Calculated properties

CrSiTe3 (R-3, #148) by r²SCAN+rVV10 -> density 5.50 g cm⁻³, E_compound − E_competing phases -62 meV per atom, cohesion energy 3.54 eV per atom [experiment: density = 5.621 g/cm³ (hexagonal, calculated from X-ray cell)]
Al3Cd3Nb3Zr5 (Pmm2, #25) by r2SCAN meta-GGA -> density 7.04 g cm⁻³, E_compound − E_competing phases 57 meV per atom, cohesion energy 4.65 eV per atom, N(E_F) 0.57 per eV per atom
lanarkite-type MoO5Pb2 by r2SCAN meta-GGA -> density 7.01 g cm⁻³, E_compound − E_competing phases -4 meV per atom, cohesion energy 4.98 eV per atom [experiment: density = 7.1 g/cm³ (single crystal)]
ORb2 (Pnma, #62) by r²SCAN+rVV10 -> density 4.51 g cm⁻³, E_compound − E_competing phases 7 meV per atom, cohesion energy 2.62 eV per atom [experiment: ORb2 (Fm-3m): cohesive energy = 177.8 kcal/mol, or 2.57 eV per atom (atomization energy per formula unit); ORb2 (cubic, Fm-3m): density = 4 g/cm³ (298 K)]
Au6Sr2Zn3 (R-3c, #167) by r2SCAN meta-GGA -> density 11.45 g cm⁻³, E_compound − E_competing phases -29 meV per atom, cohesion energy 3.19 eV per atom, N(E_F) 0.33 per eV per atom
La2LiO6V (C2, #5) by r2SCAN meta-GGA -> density 5.10 g cm⁻³, E_compound − E_competing phases 39 meV per atom, cohesion energy 6.33 eV per atom
InPtY (P-62m, #189) by r2SCAN meta-GGA -> density 10.18 g cm⁻³, cohesion energy 5.19 eV per atom, N(E_F) 0.82 per eV per atom
MoO2 (Pnma, #62) by r²SCAN+U -> density 5.45 g cm⁻³, E_compound − E_competing phases 108 meV per atom [experiment: MoO2 (monoclinic, P21/c): density = 6.34 g/cm³]
Mg2Mn3NiO8 (Cm, #8) by r2SCAN meta-GGA -> density 4.61 g cm⁻³, E_compound − E_competing phases 22 meV per atom, cohesion energy 5.10 eV per atom
Cl4FeK (Pm, #6) by r²SCAN+U+rVV10 -> density 2.26 g cm⁻³, E_compound − E_competing phases 23 meV per atom
fergusonite LaNbO4 by r2SCAN meta-GGA -> density 5.85 g cm⁻³, E_compound − E_competing phases -97 meV per atom, cohesion energy 7.05 eV per atom [experiment: density = 5.906 g/cm³ (monoclinic, powder, X-ray density, XRD unit cell)]
BrCl5Gd3 (P-3m1, #164) by r²SCAN+rVV10 -> density 5.07 g cm⁻³, E_compound − E_competing phases 2 meV per atom, cohesion energy 4.67 eV per atom